Calculated properties

With DFT (r2SCAN), we obtain for Pt3S2Se2Te2 (C2/m) (remark: doubtful: it includes the strain energy of another functional's geometry) a formation energy from the elements of -0.40 eV atom⁻¹.